Ti2AlN (space group P63/mmc), Sn migration by the interstitial mechanism by RPBE on r2SCAN geometries (remark: not checked against measurements) → migration energy in the (001) plane 1.19 eV, upper bound on the migration barrier for three-dimensional diffusion 11.97 eV, highest saddle-point energy along the Sn diffusion path relative to bulk Sn 3.45 eV
ordered Ga0.25Al0.75P (space group P-43m, No. 215), Ni_Ga center, ordered phase of the alloy by r2SCAN with HSE06 band edges (remark: this method missed its lab check on levels) → zero-phonon line for electron capture in charge state 0 1.24 eV, lattice reorganization energy λ (e⁻ capture, initial q = 0) 0.20 eV, average vibrational quantum for electron capture by a centre of charge 0 40 meV, Huang–Rhys factor (lower bound) for electron capture in the 0 charge state 5.0, classical barrier for nonradiative electron capture in the 0 charge state 1.36 eV, emission linewidth at 300 K for electron capture by the 0 charge state 0.26 eV
bare wurtzite ZnO(10-10), Cl atom (in Cl3Si; bonded to Si; Cl-Si 2.02 Å; one of 2 alike) of the adsorbed product of the step Si2Cl6 → SiCl3* + SiCl3* (SiCl3 = trichlorosilyl), coverage 0.75 per nm² by HSE06 ΔSCF on r2SCAN+rVV10 geometries (remark: its lab check passed, but had no case like this; the product may have lower forms) → binding energy Eb of the chlorine 2p3/2 level with respect to the vacuum level of the surface without adsorbates (calibrated to one measured line) 205.47 eV
AlN (aluminum nitride), Os_Al center, charge -1, spin 1, about C3v symmetry, nucleus: N with 3 Al at 1.87 Å and 1 Os at 2.17 Å, 2.17 Å from the atom with the most spin by DD-PBE0 on HSE06 geometries → ¹⁴N isotropic hyperfine coupling constant -1.07 MHz, ¹⁴N anisotropic hyperfine constant b (A∥ = a + 2b) -0.47 MHz, CQ(¹⁴N) 1.94 MHz, N↑ − N↓ in the atom's Voronoi cell 0.028 electrons
O vacancy near the a-HfO2/monolayer-WS2 interface, a-HfO2 side, 2.2 Å from interface 2, site with 3 Hf nearest neighbors by r2SCAN+rVV10 (remark: one site in one model; shallow levels aren't counted; a lower structure may be missing) → stable charge state across the band gap of monolayer WS2 2 e
CaAu2 (space group Imma) by r2SCAN + SOC (remark: not checked against measurements) → square of the intraband plasma energy along the a axis 33.5 eV², b-axis Drude plasma energy squared 19.8 eV², c-axis Drude plasma energy squared 27.0 eV²
a-GaZnO (Ga:Zn = 1:1), O atom (bonded to 2 Ga and 1 Zn; 3.16 Å from the defect) at an O vacancy holding two H (charge +2; as one H on metal and a hydroxyl; the missing O was bonded to 2 Ga and 1 Zn; nearest metals Ga at 1.9 Å, Ga at 1.9 Å, Ga at 3.5 Å, Zn at 3.8 Å and Ga at 3.8 Å) by LAK on r2SCAN geometries (remark: such values missed their lab check; a learned potential made the glass; includes a lasting rearrangement of the glass) → ¹⁷O quadrupole coupling constant (C_Q) 6.05 MHz
a-InGaO (In:Ga = 3:1), Ga atom (bonded to 4 O; 2.78 Å from the defect) at interstitial H (charge +1; as a hydroxyl; nearest metals In at 2.4 Å, In at 2.6 Å, Ga at 2.8 Å, In at 2.8 Å and In at 3.0 Å) by DFT-r2SCAN (remark: not checked against measurements; a learned potential made the glass; includes a lasting rearrangement of the glass; without the cell's charged background, about 0.2 eV higher per unit of positive charge; with the core hole its sign may differ) → initial-state Ga 1s core-level binding energy shift relative to the Ga average in the defect-free film 0.01 eV, defect-induced initial-state shift in the Ga 1s binding energy of the same atom 0.10 eV
solid Ga(C19H36N3)Cl2 (C19H36N3 has SMILES CC(C)N(C(=NC1CCCCC1)[N-]C1CCCCC1)C(C)C), hypothetical molecular crystal isostructural with its aluminum counterpart, space group C2/c, 2 formula units per primitive cell by rev-vdW-DF2 → mean Ga-Cl bond length 2.189 Å, mean Ga-N bond length 1.950 Å, shortest intermolecular d(C···H) 2.74 Å, shortest intermolecular d(Cl···H) 2.84 Å, closest intermolecular H···H contact 2.29 Å
amorphous In-Ga-Zn oxide (In:Ga:Zn = 2:1:3), Ga atom (bonded to 4 O at 1.82 to 1.90 Å), defect-free, quenched sample 4 by r2SCAN with semicore states (remark: such values missed their lab check; a learned potential made the glass; the sign means little, as η is near 1) → ⁷¹Ga quadrupolar coupling constant C_Q -15.2 MHz
AlI3* → AlI2* + I* on Cl-precovered, Al-terminated Al3Ta(110) (8.6 Cl/nm²), supercell area of 1.4 nm² by harmonic transition-state theory on RPBE//rev-vdW-DF2 (remark: the layer has a lower arrangement that the search missed; the surface itself rearranges; counts from the reactant's rearranged layer; may include a further rebuilding of the surface; may be too fast, as any rise to the separated fragments isn't counted) → log10 of the reactive uptake coefficient at 300 °C, excluding site blocking by the layer -19.0
amorphous In-Ga-Zn oxide (In:Ga:Zn = 2:3:1), O atom (neighbours Ga at 1.83 Å (which has 4 O), Zn at 1.93 Å (4 O), Zn at 2.02 Å (4 O), Zn at 2.19 Å (5 O)), defect-free, quenched sample 2, 1 eV broadening, energy scale calibrated to ZnO's measured peak by r2SCAN with a full core hole (remark: such values missed their lab check; a learned potential made the glass) → photon energy at which the O K-edge absorption cross section first reaches 0.25 Mb 532.72 eV, O K-edge XAS centroid (528–548 eV) 538.37 eV, photon energy of the 1st of 2 absorption maxima at the oxygen K edge 535.4 eV, E_peak (O K-edge XAS, 2nd of 2 peaks) 543.3 eV
the gas-phase oxidative addition Rh(CH2CHCH2)(CO)2 + GeH4 → RhH(CH2CHCH2)(GeH3)(CO)2 by ωB97X-D3(BJ) (remark: a species has a lower, rearranged form) → distance in the product between the formerly bonded Ge and H atoms 2.45 Å, MBO(Ge···H) for the cleaved bond in the product 0.08, d(Rh–Ge) of the new bond in the product 2.42 Å, Rh-Ge Mayer BO (bond formed, product) 0.80, d(Rh–H) of the new bond in the product 1.58 Å, Rh-H Mayer BO (bond formed, product) 0.80
amorphous In-Zn oxide (In:Zn = 1:5), Zn atom (bonded to 5 O; 3.69 Å from the defect) at an O vacancy (charge 0; the missing O was bonded to 2 In and 2 Zn; nearest metals In at 1.5 Å, Zn at 2.0 Å, In at 2.5 Å, Zn at 2.5 Å and Zn at 3.3 Å) by DFT-r2SCAN (remark: not checked against measurements; a learned potential made the glass; includes a lasting rearrangement of the glass; with the core hole its sign may differ) → initial-state Zn 1s core-level binding energy shift relative to the Zn average in the defect-free film 0.22 eV, defect-induced initial-state shift in the Zn 1s binding energy of the same atom -0.17 eV
amorphous form of In2O3, O atom (bonded to 4 In; 3.49 Å from the defect) at an O vacancy holding two H (charge 0; as two H on metals; the missing O was bonded to 4 In; nearest metals In at 2.1 Å, In at 2.2 Å, In at 2.4 Å, In at 2.9 Å and In at 3.9 Å) by DFT-r2SCAN (remark: not checked against measurements; a learned potential made the glass; with the core hole its sign may differ) → initial-state O 1s core-level binding energy shift relative to the O average in the defect-free film 0.12 eV, defect-induced initial-state shift in the O 1s binding energy of the same atom -0.16 eV
As dangling bond (back-bonded to two Ga and one In) near the Al2O3/In0.5Ga0.5As(110) interface, 1.0 Å into the In0.5Ga0.5As from interface 1, the upper (110) face of In0.5Ga0.5As against Al2O3, total charge 0, reaction: As• + NH3 → As-NH2 + H by RPBE (remark: one path at one site in one model; the released atom ends up bonded, not free; an end point may not be fully relaxed; more than one step, with one saddle converged; not checked against measurements) → reverse barrier 0.73 eV
GaN (gallium nitride), Mo_i center, in the most stable geometry along its diffusion pathway by DFT-PBEsol (remark: a rival form or path lies close; not checked against measurements) → defect relaxation volume in charge state +2 at EF = E_VBM 18.5 Å3, relaxation volume in charge state +2 with the Fermi level at the conduction band minimum 29.7 Å3
Cl replacing Cu at the (112)[1-10] STGB in θ-CuAl2, solute swapped for a Cu atom 0.7 Å from the plane of the boundary, one per 0.83 nm² of boundary area by DFT-r2SCAN (remark: not checked against measurements; the solute relaxes over 1 Å off that site) → segregation energy from its most stable form, off the lattice sites beside an empty Cu site, in bulk CuAl2 (negative if bound) -0.81 eV
one Ni adatom on Si(111):F (one F on each surface Si) by transition-state theory on PBEsol with r2SCAN+rVV10's prefactor (remark: the same calculation in r2SCAN+rVV10 missed its lab check on barriers; it lies within the top layers, so is no ordinary adatom; the saddle lies beneath the surface; an idealized termination) → jump rate per path along the easiest diffusion direction at 25 °C 1.8e+10 s⁻¹, jump rate per path along the easiest diffusion direction at 100 °C 5.5e+10 s⁻¹, jump rate per path along the easiest diffusion direction at 250 °C 2e+11 s⁻¹
amorphous InGaZnO4 with 6.9 OH/nm², band of the symmetric C-H stretch of CH2 bonded to C and Zn (one mode per cell) at the reacting site after the step O-H* + ZnEt2 → O-ZnEt* + C2H6, 1.2 nm² surface cell by r2SCAN+rVV10 (remark: one small patch, and a learned potential made the glass; noisy force constants; the product may have lower forms) → longitudinal Cartesian force constant between the bonded atoms 29.5 eV/Å²
baddeleyite-type hafnium oxide, Si_Hf–W_Hf, charge -2, spin 1, about C1 symmetry, nucleus: Si with 3 O at 1.67 to 1.70 Å, part of the defect, 3.66 Å from the atom with the most spin by DD-PBE0 on HSE06 geometries (remark: may be spin-contaminated; the isotropic part lacks core polarization) → ²⁹Si isotropic hyperfine coupling constant 806 MHz, ²⁹Si dipolar hyperfine coupling T (A∥ = a_iso + 2T) 30.0 MHz
(101) surface of α-cristobalite SiO2 with 4.9 Q³ silanols/nm², gain peak (mostly the umbrella of CH3 bonded to Mo) in the infrared difference spectrum (after less before, reacting groups only, field normal to the surface, 20 cm-1 line width) of the step O-MoCl4* + AlMe3 → O-MoMeCl3* + AlMe2Cl (earlier: MoCl5 binds at O-H and loses Cl as HCl), 1.6 nm² surface cell by r2SCAN+rVV10 (remark: not checked against measurements; the product may have lower forms) → gain in integrated IR intensity per cell, taken as that of one line of matching height 5.9 km/mol
TiAlN2 (space group I41/amd), interstitial Os, an ordered alloy by PBEsol on r2SCAN geometries (remark: not checked against measurements) → E_sol(Os) vs. bulk Os 10.41 eV
beta-gallium oxide, Te_O center, charge +1, spin 1/2, on the O site with 3 Ga at a mean 1.91 Å, about Cs symmetry, nucleus: Ga with 5 O at 1.90 to 2.14 Å and 1 Te at 2.53 Å, 2.53 Å from the atom with the most spin, mean of 2 alike by r2SCAN on HSE06 geometries (remark: this charge is never the stable one; the isotropic part lacks core polarization; in a test radical the isotropic part was over 25% off the all-electron value) → Fermi contact term for ⁶⁹Ga 21.5 MHz, dipolar hyperfine coupling T(⁶⁹Ga) (A∥ = A_iso + 2T) 4.09 MHz